Simulation summary

When an O atom (bonded to O and Si of the surface) of adsorbed atomic O on α-quartz SiO₂(10-10) surface with vicinal silanols at 7.6 per square nanometre (coverage 0.76 × 10¹⁴ cm⁻²) is calculated with PBEsol ΔSCF on r²SCAN+rVV10 geometries (remark: its lab check passed, but had no case like this; at best metastable, as a reacted form is lower; a bond of the surface opens; less sure, as electrons probably drifted into a level that the hole pulls down), the O 1s BE (vs. E_vac of the adsorbate-free surface, one-point calibration to experiment) is 539.16 eV and the oxygen 1s core-electron binding energy shift (ΔCEBE) from the same level in the substrate is 1.08 eV.

We ran r²SCAN ΔSCF on r²SCAN+rVV10 geometries on a surface O atom (bonded to Hf, and to Sn of the adsorbate; level with the adsorbate-free surface's top heavy atom) beside the adsorbed product of the step O-H* + O-Sn(NMe2)3* → (O)2Sn(NMe2)2* + HNMe2 (earlier: Sn(NMe2)4 binds at O-H and loses NMe2 as HNMe2) on hydroxylated monoclinic HfO2(-111), with 2.3 terminal OH and 2.3 bridging OH per nm² (coverage 0.76 per nm²) (remark: its lab check passed, but had no case like this; the product may have lower forms) and found that its O 1s BE (vs. E_vac of the adsorbate-free surface, one-point calibration to experiment) is 534.79 eV, its oxygen 1s core-electron binding energy shift (ΔCEBE) from the same level in the substrate is -0.42 eV, its initial-state O 1s chemical shift referenced to the substrate signal is -0.46 eV and its core-hole screening contribution to the O 1s BE shift relative to the substrate signal is 0.04 eV.

We ran HSE06 ΔSCF on r²SCAN+rVV10 geometries on an O atom (in CH3O3S; bonded to S, and to Ga of the surface) of the adsorbed product of the step OH* + MeSO3H → O3SMe* + H2O on hydroxylated β-Ga2O3(010), with 5.8 terminal OH and 5.8 bridging OH per nm² (coverage 0.73 per nm²) (remark: its lab check passed, but had no case like this; the product may have lower forms) and found that its O 1s BE (vs. E_vac of the adsorbate-free surface, one-point calibration to experiment) is 537.34 eV and its oxygen 1s core-electron binding energy shift (ΔCEBE) from the same level in the substrate is 1.59 eV.

When a surface O atom (bonded to H and 2 Ti; 0.9 Å below the adsorbate-free surface's top heavy atom) beside the adsorbed product of the step OH* + MeSO3H → O3SMe* + H2O on anatase TiO₂(001) hydroxylated to 4.7 terminal OH groups/nm² (coverage 0.78 × 10¹⁴ cm⁻²) is calculated with r²SCAN ΔSCF on r²SCAN+rVV10 geometries (remark: its lab check passed, but had no case like this; the real surface's full reconstruction is left out; the product may have lower forms), the O 1s BE (vs. E_vac of the adsorbate-free surface, one-point calibration to experiment) is 536.85 eV, the oxygen 1s core-electron binding energy shift (ΔCEBE) from the same level in the substrate is 1.20 eV, the initial-state O 1s chemical shift referenced to the substrate signal is -0.05 eV and the core-hole screening contribution to the O 1s BE shift relative to the substrate signal is 1.25 eV.